When an O atom (bonded to 1 Ga and 3 Zn; 2.61 Å from the defect) at an O vacancy (charge 0; the missing O was bonded to 1 Ga and 3 Zn; nearest metals Zn at 1.5 Å, Zn at 1.6 Å, Zn at 1.9 Å, Ga at 1.9 Å and Zn at 3.7 Å) in a-GaZnO (Ga:Zn = 1:1) is calculated with r2SCAN (remark: such values missed their lab check; a learned potential made the glass; the sign means little, as η is near 1), the quadrupole coupling C_Q of ¹⁷O is -2.39 MHz and the field-gradient asymmetry η is 0.98.

When an O atom (bonded to 4 Zn at 1.96 to 2.03 Å) in a-GaZnO (Ga:Zn = 1:5) (non-defective cell, melt-quench realization 5) is calculated with r2SCAN with semicore states (remark: such values missed their lab check; a learned potential made the glass), the quadrupole coupling C_Q of ¹⁷O is -1.70 MHz.

When an O atom (bonded to 3 In; 3.99 Å from the defect) at an O vacancy (charge +2; the missing O was bonded to 3 In; nearest metals In at 2.0 Å, In at 2.3 Å, Zn at 3.3 Å, In at 3.3 Å and In at 3.6 Å) in a-InZnO (In:Zn = 2:1) is calculated with HSE06 on r2SCAN geometries (remark: such values missed their lab check; a learned potential made the glass; the structure isn't a minimum in HSE06; includes a lasting rearrangement of the glass), the quadrupole coupling C_Q of ¹⁷O is 5.26 MHz.

We ran HSE06 on r2SCAN geometries on an O atom (bonded to 3 Ga; to 1 In and 3 Ga without the defect; 2.57 Å from the defect) at interstitial H (charge -1; as H on metal; nearest metals In at 1.8 Å, In at 2.0 Å, Ga at 2.7 Å, Ga at 2.9 Å and Ga at 3.0 Å) in a-InGaO (In:Ga = 1:2) (remark: such values missed their lab check; a learned potential made the glass; usually not the lowest form at this charge) and found that its quadrupole coupling C_Q of ¹⁷O is 3.90 MHz.

We ran r2SCAN on an O atom (bonded to 3 Ga; to 2 Ga without the defect; 2.47 Å from the defect) at interstitial H (charge -1; as H on metal; nearest metals Ga at 1.7 Å, Ga at 1.8 Å, Ga at 2.6 Å, Ga at 2.9 Å and Ga at 3.2 Å) in amorphous Ga2O3 (remark: such values missed their lab check; a learned potential made the glass; usually not the lowest form at this charge; the sign means little, as η is near 1) and found that its quadrupole coupling C_Q of ¹⁷O is -4.88 MHz and its field-gradient asymmetry η is 0.96.

When an O atom (bonded to 4 In; 3.34 Å from the defect) at an O vacancy (charge 0; the missing O was bonded to 4 In; nearest metals In at 1.8 Å, In at 2.1 Å, In at 2.3 Å, In at 2.7 Å and Ga at 3.7 Å) in a-InGaO (In:Ga = 2:1) is calculated with r2SCAN (remark: such values missed their lab check; a learned potential made the glass), the quadrupole coupling C_Q of ¹⁷O is 2.27 MHz and the field-gradient asymmetry η is 0.86.

We ran LAK on r2SCAN geometries on an O atom (bonded to 1 In, 1 Ga and 2 Zn; 3.30 Å from the defect) at an O vacancy holding one H (charge +1; as H on metal; the missing O was bonded to 1 Ga and 3 Zn; nearest metals Zn at 1.8 Å, Zn at 1.8 Å, Zn at 2.2 Å, Ga at 2.7 Å and Zn at 3.3 Å) in amorphous In-Ga-Zn-O (In:Ga:Zn = 1:1:2) (remark: such values missed their lab check; a learned potential made the glass) and found that its quadrupole coupling C_Q of ¹⁷O is 2.76 MHz.

When an O atom (bonded to 3 Ga at 1.85 to 2.10 Å) (the lower in coupling of 2 such) in a-InGaO (In:Ga = 1:5) (non-defective cell, melt-quench realization 6) is calculated with r2SCAN with semicore states (remark: such values missed their lab check; a learned potential made the glass), the quadrupole coupling C_Q of ¹⁷O is 4.30 MHz.

When an O atom (neighbours Ga at 1.81 Å (which has 4 O), Ga at 1.86 Å (4 O), In at 2.21 Å (4 O); 2.58 Å from the defect) at an O vacancy holding two H (charge 0; as two H on metals; the missing O was bonded to 1 In, 1 Ga and 1 Zn; nearest metals Zn at 1.8 Å, Ga at 2.1 Å, In at 2.6 Å, Ga at 3.1 Å and Ga at 3.2 Å) in amorphous In-Ga-Zn-O (In:Ga:Zn = 1:2:1) is calculated with HSE06 on r2SCAN geometries (remark: such values missed their lab check; a learned potential made the glass), the quadrupole coupling C_Q of ¹⁷O is 6.09 MHz and the field-gradient asymmetry η is 0.52.

When an O atom (of a hydroxyl; neighbours Ga at 2.12 Å (which has 4 O), In at 2.15 Å (6 O), In at 2.24 Å (6 O); H at 0.978 Å; 0.98 Å from the defect) at an O vacancy holding two H (charge +2; as one H on metal and a hydroxyl; the missing O was bonded to 2 In and 2 Ga; nearest metals Ga at 2.0 Å, In at 2.3 Å, Ga at 2.3 Å, In at 3.0 Å and In at 3.3 Å) in amorphous In-Ga oxide (In:Ga = 1:1) is calculated with r2SCAN (remark: such values missed their lab check; a learned potential made the glass), the quadrupole coupling C_Q of ¹⁷O is -5.29 MHz and the field-gradient asymmetry η is 0.52.

We ran LAK on r2SCAN geometries on an O atom (bonded to 4 In at 2.15 to 2.33 Å) in a-InGaO (In:Ga = 3:1) (non-defective cell, melt-quench realization 7) (remark: such values missed their lab check; a learned potential made the glass; the sign means little, as η is near 1) and found that its quadrupole coupling C_Q of ¹⁷O is 1.57 MHz.

When an O atom (neighbours Ga at 1.81 Å (which has 4 O), Ga at 1.91 Å (3 O), Zn at 1.94 Å (4 O); 3.16 Å from the defect) at an O vacancy (charge 0; the missing O was bonded to 3 Ga; nearest metals Ga at 1.6 Å, Ga at 1.6 Å, Ga at 2.9 Å, Zn at 3.7 Å and Ga at 3.7 Å) in a-GaZnO (Ga:Zn = 5:1) is calculated with r2SCAN (remark: such values missed their lab check; a learned potential made the glass), the quadrupole coupling C_Q of ¹⁷O is 5.04 MHz and the field-gradient asymmetry η is 0.26.

When an O atom (bonded to 2 In and 2 Zn; 2.68 Å from the defect) at interstitial H (charge +1; as a hydroxyl; nearest metals Zn at 2.5 Å, Zn at 2.5 Å, In at 2.6 Å, In at 2.7 Å and In at 2.8 Å) in amorphous In-Ga-Zn-O (In:Ga:Zn = 1:3:2) is calculated with HSE06 on r2SCAN geometries (remark: such values missed their lab check; a learned potential made the glass), the quadrupole coupling C_Q of ¹⁷O is -1.37 MHz.

When an O atom (bonded to 1 In, 1 Ga and 1 Zn; 2.93 Å from the defect) at an O vacancy with one H 4.3 Å away (charge +1; as H on metal; the missing O was bonded to 3 Ga and 1 Zn; the metals nearest to the vacant site are Ga at 2.1 Å, Zn at 2.2 Å, Ga at 2.4 Å, Ga at 2.5 Å and Ga at 3.1 Å) in amorphous InGaZnO$_4$ with a low mass density of 5.53 g cm⁻³ is calculated with r2SCAN (remark: such values missed their lab check; a learned potential made the glass; the structure isn't a minimum in HSE06), the quadrupole coupling C_Q of ¹⁷O is 5.65 MHz and the field-gradient asymmetry η is 0.25.

When an O atom (bonded to 2 In and 1 Zn; to 3 In and 1 Zn without the defect; 2.79 Å from the defect) at an O vacancy (charge +2; the missing O was bonded to 2 In and 1 Ga; nearest metals Ga at 2.3 Å, In at 2.5 Å, In at 2.6 Å, Zn at 2.9 Å and In at 3.1 Å) in amorphous In-Ga-Zn-O (In:Ga:Zn = 3:2:1) is calculated with LAK on r2SCAN geometries (remark: such values missed their lab check; a learned potential made the glass), the quadrupole coupling C_Q of ¹⁷O is 2.71 MHz.

We ran LAK on r2SCAN geometries on an O atom (bonded to 2 In and 2 Zn; 3.72 Å from the defect) at an O vacancy holding one H (charge +1; as H on metal; the missing O was bonded to 5 Zn; nearest metals Zn at 1.9 Å, Zn at 2.0 Å, Zn at 2.1 Å, Zn at 2.4 Å and Zn at 2.5 Å) in a-InZnO (In:Zn = 1:2) (remark: such values missed their lab check; a learned potential made the glass) and found that its quadrupole coupling C_Q of ¹⁷O is -2.06 MHz.

When an O atom (bonded to 4 Ga; to 3 Ga without the defect; 3.81 Å from the defect) at an O vacancy holding one H (charge -1; as H on metal; the missing O was bonded to 1 In, 1 Ga and 2 Zn; nearest metals Zn at 1.9 Å, Zn at 2.0 Å, Ga at 2.2 Å, In at 2.2 Å and Ga at 3.4 Å) in amorphous In-Ga-Zn-O (In:Ga:Zn = 1:4:1) is calculated with r2SCAN (remark: such values missed their lab check; a learned potential made the glass; metals trap two of the electrons, and in HSE06 such forms are almost never as stable as charge +1; includes a lasting rearrangement of the glass), the quadrupole coupling C_Q of ¹⁷O is -4.76 MHz and the field-gradient asymmetry η is 0.84.

We ran LAK on r2SCAN geometries on an O atom (bonded to 1 In and 2 Ga; 3.26 Å from the defect) at an O vacancy (charge +2; the missing O was bonded to 2 In, 1 Ga and 1 Zn; nearest metals In at 2.0 Å, Zn at 2.0 Å, In at 2.4 Å, Ga at 2.6 Å and Ga at 3.6 Å) in amorphous In-Ga-Zn-O (In:Ga:Zn = 2:3:1) (remark: such values missed their lab check; a learned potential made the glass; the sign means little, as η is near 1) and found that its quadrupole coupling C_Q of ¹⁷O is -2.63 MHz.

We ran HSE06 on r2SCAN geometries on an O atom (bonded to 2 Ga and 1 Zn; 3.18 Å from the defect) at an O vacancy (charge 0; the missing O was bonded to 2 Ga and 1 Zn; nearest metals Ga at 1.5 Å, Ga at 1.7 Å, Zn at 2.6 Å, Zn at 3.2 Å and Ga at 3.6 Å) in a-GaZnO (Ga:Zn = 2:1) (remark: such values missed their lab check; a learned potential made the glass; the sign means little, as η is near 1) and found that its quadrupole coupling C_Q of ¹⁷O is 5.04 MHz.

When an O atom (bonded to 1 Ga and 3 Zn; 3.96 Å from the defect) at interstitial H (charge +1; as a hydroxyl; nearest metals Ga at 2.4 Å, Zn at 2.4 Å, Zn at 2.5 Å, Zn at 2.9 Å and Zn at 3.0 Å) in a-GaZnO (Ga:Zn = 1:2) is calculated with HSE06 on r2SCAN geometries (remark: such values missed their lab check; a learned potential made the glass; includes a lasting rearrangement of the glass; the sign means little, as η is near 1), the quadrupole coupling C_Q of ¹⁷O is 2.76 MHz.

We ran HSE06 on r2SCAN geometries on an O atom (bonded to 3 In and 1 Zn; 2.89 Å from the defect) at an O vacancy (charge +2; the missing O was bonded to 2 In and 2 Zn; nearest metals In at 2.1 Å, Zn at 2.2 Å, In at 2.6 Å, Zn at 2.8 Å and In at 3.4 Å) in amorphous In-Ga-Zn oxide (In:Ga:Zn = 5:1:3) (remark: such values missed their lab check; a learned potential made the glass) and found that its quadrupole coupling C_Q of ¹⁷O is -2.96 MHz.

When an O atom (neighbours Zn at 1.97 Å (which has 4 O), Zn at 1.97 Å (4 O), Zn at 2.03 Å (5 O), In at 2.26 Å (6 O); 3.99 Å from the defect) at an O vacancy holding one H (charge -1; as H on metal; the missing O was bonded to 4 In; nearest metals In at 1.5 Å, In at 2.1 Å, In at 2.2 Å, In at 2.5 Å and Zn at 3.7 Å) in amorphous In-Ga-Zn-O (In:Ga:Zn = 5:1:6) is calculated with HSE06 on r2SCAN geometries (remark: such values missed their lab check; a learned potential made the glass; it may ionize in a larger cell; metals trap two of the electrons, and in HSE06 such forms are almost never as stable as charge +1; the sign means little, as η is near 1), the quadrupole coupling C_Q of ¹⁷O is -1.82 MHz and the field-gradient asymmetry η is 0.97.

We ran HSE06 on r2SCAN geometries on an O atom (bonded to 3 In and 1 Zn; 2.93 Å from the defect) at an O vacancy holding two H (charge +2; as one H on metal and a hydroxyl; the missing O was bonded to 2 In and 1 Zn; nearest metals Zn at 1.9 Å, In at 2.3 Å, In at 2.5 Å, Zn at 2.7 Å and In at 3.4 Å) in amorphous In-Zn oxide (In:Zn = 5:1) (remark: such values missed their lab check; a learned potential made the glass) and found that its quadrupole coupling C_Q of ¹⁷O is 5.03 MHz.

We ran r2SCAN on an O atom (bonded to 3 In; 3.33 Å from the defect) at an O vacancy (charge 0; the missing O was bonded to 2 In and 2 Ga; nearest metals In at 1.9 Å, Ga at 2.1 Å, Ga at 2.2 Å, In at 2.4 Å and Zn at 2.9 Å) in amorphous In-Ga-Zn oxide (In:Ga:Zn = 2:1:2) (remark: such values missed their lab check; a learned potential made the glass; it may ionize in a larger cell) and found that its quadrupole coupling C_Q of ¹⁷O is 5.09 MHz and its field-gradient asymmetry η is 0.08.

We ran HSE06 on r2SCAN geometries on an O atom (bonded to 3 Zn; 2.91 Å from the defect) at an O vacancy with one H 3.7 Å away (charge -1; as H on metal; the missing O was bonded to 4 Zn; the metals nearest to the vacant site are Zn at 1.3 Å, Zn at 1.7 Å, Zn at 1.7 Å, Zn at 2.8 Å and In at 3.3 Å) in amorphous In-Zn oxide (In:Zn = 1:3) (remark: such values missed their lab check; a learned potential made the glass; it may ionize in a larger cell; metals trap two of the electrons, and in HSE06 such forms are almost never as stable as charge +1; includes a lasting rearrangement of the glass) and found that its quadrupole coupling C_Q of ¹⁷O is -2.84 MHz.

We ran r2SCAN on an O atom (bonded to 1 In and 2 Ga; 3.44 Å from the defect) at interstitial H (charge +1; as a hydroxyl; nearest metals In at 2.5 Å, Ga at 2.6 Å, Zn at 2.6 Å, In at 2.6 Å and In at 2.7 Å) in amorphous In-Ga-Zn oxide (In:Ga:Zn = 3:1:1) (remark: such values missed their lab check; a learned potential made the glass) and found that its quadrupole coupling C_Q of ¹⁷O is 5.31 MHz and its field-gradient asymmetry η is 0.33.

We ran HSE06 on r2SCAN geometries on an O atom (bonded to 3 In and 1 Zn; 3.96 Å from the defect) at interstitial H (charge -1; as a hydroxyl; nearest metals Ga at 2.7 Å, Zn at 2.7 Å, In at 2.8 Å, In at 3.0 Å and In at 3.2 Å) in amorphous In-Ga-Zn oxide (In:Ga:Zn = 10:1:1) (remark: such values missed their lab check; a learned potential made the glass; it may ionize in a larger cell; metals trap two of the electrons, and in HSE06 such forms are almost never as stable as charge +1; includes a lasting rearrangement of the glass) and found that its quadrupole coupling C_Q of ¹⁷O is -1.44 MHz.

When an O atom (bonded to 1 In and 2 Zn at 1.92 to 2.07 Å) in a-InZnO (In:Zn = 1:1) (non-defective cell, melt-quench realization 7) is calculated with r2SCAN with semicore states (remark: such values missed their lab check; a learned potential made the glass), the quadrupole coupling C_Q of ¹⁷O is 4.33 MHz.

When an O atom (bonded to 4 In at 2.03 to 2.58 Å) in amorphous In-Ga-Zn oxide (In:Ga:Zn = 4:1:1) (defect-free, quenched sample 6) is calculated with LAK on r2SCAN geometries (remark: such values missed their lab check; a learned potential made the glass), the quadrupole coupling C_Q of ¹⁷O is 2.09 MHz.

When an O atom (bonded to 1 Ga and 2 Zn; 3.06 Å from the defect) at an O vacancy with one H 4.2 Å away (charge -1; as H on metal; the missing O was bonded to 4 Zn; the metals nearest to the vacant site are Zn at 1.5 Å, Zn at 1.7 Å, In at 2.1 Å, Zn at 2.7 Å and Zn at 3.3 Å) in amorphous In-Ga-Zn oxide (In:Ga:Zn = 1:1:4) is calculated with LAK on r2SCAN geometries (remark: such values missed their lab check; a learned potential made the glass; it may ionize in a larger cell; metals trap two of the electrons, and in HSE06 such forms are almost never as stable as charge +1), the quadrupole coupling C_Q of ¹⁷O is 4.72 MHz.

When an O atom (bonded to 3 In and 1 Zn at 2.09 to 2.32 Å) in amorphous In-Ga-Zn-O (In:Ga:Zn = 2:1:3) (non-defective cell, melt-quench realization 6) is calculated with r2SCAN with semicore states (remark: such values missed their lab check; a learned potential made the glass), the quadrupole coupling C_Q of ¹⁷O is -2.69 MHz.

We ran LAK on r2SCAN geometries on an O atom (bonded to 2 Ga and 1 Zn; 2.49 Å from the defect) at an O vacancy (charge +2; the missing O was bonded to 2 Ga and 1 Zn; nearest metals Ga at 1.6 Å, Ga at 2.0 Å, Zn at 2.4 Å, Ga at 3.3 Å and Zn at 3.3 Å) in amorphous In-Ga-Zn-O (In:Ga:Zn = 1:3:6) (remark: such values missed their lab check; a learned potential made the glass; includes a lasting rearrangement of the glass) and found that its quadrupole coupling C_Q of ¹⁷O is 4.51 MHz.